Simulation summary

face-centered cubic samarium by r2SCAN meta-GGA (remark: 4f levels left out) → computed energy band gap 0.0 eV [experiment: Sm (α, R-3m): band gap = 0 eV (a metal, no gap)]
sodium thallium sulfide (NaTlS3) (No. 8) by HSE06 hybrid DFT → computed energy band gap 1.9 eV